Calculated properties

EuTa<sub>2</sub>O<sub>6</sub> (Pnma, #62) / DFT (r2SCAN) / mean Bader charge (Eu): 1.76 e / mean Bader charge (Ta): 3.00 e / mean Bader charge (O): -1.29 e
Ca<sub>2</sub>Pt<sub>7</sub>InP<sub>3</sub> (I-4m2, #119) / DFT (r2SCAN) / absorption of a small sphere in water (400 to 700 nm): 18 μm²/μm³ / absorption of a small sphere in water (700 to 1350 nm): 3.9 μm²/μm³
BaAuAs (P-6m2, #187) / hybrid DFT (HSE06) / calculated band gap: 0.00 eV
Ti<sub>5</sub>NbSn<sub>3</sub> (P6<sub>3</sub>/mcm, #193) / DFT (r2SCAN) / mean Bader basin volume (Ti): 13.2 Å³ / mean Bader basin volume (Nb): 18.7 Å³ / mean Bader basin volume (Sn): 26.7 Å³
Rb<sub>2</sub>Sr<sub>2</sub>IrO<sub>6</sub> (C2/m, #12) / DFT (r2SCAN) / energy above hull: 43 meV/atom / cohesive energy: 4.54 eV/atom / density: 5.15 g/cm³ / formation energy with spin-orbit coupling: -1.889 eV/atom
CuAu<sub>3</sub>Zn (C2/c, #15) / DFT (r2SCAN) / field gradient Vzz (Cu): -0.89 ×10²¹ V/m² / field gradient's asymmetry (Cu): 0.16 / quadrupole coupling size (Cu): 4.76 MHz / highest NQR line (Cu): 2.39 MHz / field gradient Vzz (Zn): 1.37 ×10²¹ V/m² / field gradient's asymmetry (Zn): 0.63
Ac<sub>5</sub>O<sub>4</sub>(TeO<sub>3</sub>)<sub>2</sub>I<sub>3</sub> (C2/m, #12) / DFT (r2SCAN) / electrons per atom (filled shells, Te 5p): 2.0 / band centre from the valence band top (filled shells, Te 5p): -4.75 eV / electrons per atom (filled shells, I 5p): 5.4 / band centre from the valence band top (filled shells, I 5p): -1.07 eV / electrons per atom (filled shells, O 2p): 4.8 / band centre from the valence band top (filled shells, O 2p): -2.41 eV
Sr2Cu2TeO6Br2 (P21/c) / DFT (r2SCAN) / shear modulus: 29.5 GPa / Young's modulus: 75.3 GPa / Poisson ratio: 0.27 / density: 4.93 g/cm³ / hydrostatic bulk modulus: 50.4 GPa / universal anisotropy index: 1.2
Hf3RhCu2Al3 (P-62m) / DFT (r2SCAN) / field gradient Vzz (Hf): -14.9 ×10²¹ V/m² / field gradient's asymmetry (Hf): 0.01 / quadrupole coupling size (Hf): 1212 MHz / highest NQR line (Hf): 260 MHz / field gradient Vzz (Rh): -5.49 ×10²¹ V/m² / field gradient's asymmetry (Rh): 0.00
Mg2Pt3Zn (P-3m1) / DFT (r2SCAN) / formation energy: -0.78 eV/atom
MoCrAl<sub>2</sub>B<sub>2</sub> (Amm2, #38) / DFT (r2SCAN) / interband ε2 (3 eV): 19 / interband ε2 (5 eV): 15
In2CrZr2S6 (C2/m) / DFT (r2SCAN) / largest spin moment within a sphere: 3.27 μB